* Y3GeC (100) (Cmcm), 7.4 Å thick film: HSE06 (remark: doubtful: it includes the strain energy of another functional's geometry) E_surf 1.22 J m-2
* Zn3Cd3SnGe5As12 (P1): HSE06 (remark: doubtful: it includes the strain energy of another functional's geometry) enthalpy of mixing ΔH_mix from the P1 end members ZnCdGe2As4 and ZnCdSn2As4 2.825 meV atom⁻¹
* ordered Ga0.875Al0.125P0.75As0.25 (Cmm2), arsenic-site silicon, 1 in every 4 substituted: HSE06 calculated largest Eg near the Fermi energy 1.319 eV, calculated E_LUMO − E_HOMO 0.000 eV, largest single-site spin moment (m_max) 0.219 μ_B
* Au5Hf (010) (Cmmm), 12.0 Å thick film: r²SCAN+D3(BJ) WF 4.99 eV
* Sc2MgSe (11-20) (R-3m), 5.4 Å thick film: LDA WF 3.42 eV
* Al2GaPdRh2Hf3 (010) (Amm2), 12.4 Å thick film: HSE06 DOS within ~0.2 eV of EF 0.441 states/eV per atom
* Ta2O5 (tantalum pentoxide) (Pmmn): HISS+SOC calculated largest Eg near the Fermi energy 4.517 eV, calculated E_LUMO − E_HOMO 4.517 eV [expt.: Ta2O5 (phase not stated): band gap = 4.0 eV]
* TaAu4 (I4/mmm): HSE12s calculated band gap 0.00 eV